{"formula": "Li₄Cr₃Nb₂V₃O₁₆", "sg": "Cm", "xc": "r2SCAN+U", "E_form [eV/atom]": -2.6}